First-principles data

crystal & symmetry & system & functional & remark & result \\
\hline
Hf₂I₃P₃ & Pm & -1% equibiaxial strain in (001) & PBE+D3(BJ) & - & length of lattice vector a 7.774 angstrom; lattice constant b 3.621 angstrom; c-axis lattice parameter 8.815 angstrom; crystal density 6.029 g cm⁻³; average nearest-neighbor distance 2.542 angstrom; minimum first-shell distance around P 2.197 angstrom \\
TiFePt2Ni4 & Pmmm & - & GGA-PBEsol & doubtful: it includes the strain energy of another functional's geometry & formation energy per atom -0.41 eV atom⁻¹ \\